First-principles data

| compound | space group | system | method | remark | E_form [eV/atom] | expt. |
|---|---|---|---|---|---|---|
| V3Sb2Se3 | P-62m | - | GGA-PBEsol | - | -0.19 | - |
| InGaAl2N4 | P-42m | - | PBE+D2 | doubtful: it includes the strain energy of another functional's geometry | -0.86 | - |
| cadmium dibromide | - | two-dimensional (2D) nanosheet | GGA-PBEsol | - | -0.99 | - |
| TiHfSe2Te2 | Pm | - | optB88-vdW | - | -1.11 | - |
| Bi2Se | P-3m1 | - | PBE+D3(BJ) | - | -0.18 | - |
| AgTaP2 | R-3m | - | vdW-DF-C09 | - | -0.17 | - |
| TaNbMoP3 | Amm2 | - | PET-MAD-S 1.6 (machine-learned potential) | - | -0.91 | - |
| Ba2ZrTiO6 | Amm2 | - | LDA | doubtful: it includes the strain energy of another functional's geometry | -3.55 | - |
| RuPdSi4 | P4/mmm | - | PET-OMat-S (machine-learned potential) | - | -0.29 | - |
| YSc2InAs4 | I4/mmm | - | GGA-PBEsol | - | -1.00 | - |
| BaMnSn2 | I4/mmm | - | GGA-PBEsol | - | -0.19 | - |
| TiGeSiN4 | Cm | - | GGA-PBE | doubtful: it includes the strain energy of another functional's geometry | -0.59 | - |
| Cu3Ti4O12 | Im-3 | - | r²SCAN | - | -2.32 | - |
| rutile tungsten(IV) oxide | - | - | GGA-PBE | - | -1.85 | WO2 (P21/c): formation enthalpy = -563 kJ/mol (298 K) |
| Ga3P2As | P3m1 | - | GGA-PBEsol | - | -0.37 | - |
| Fe3PtPdNi | Amm2 | - | SevenNet-0 (machine-learned potential) | - | -0.05 | - |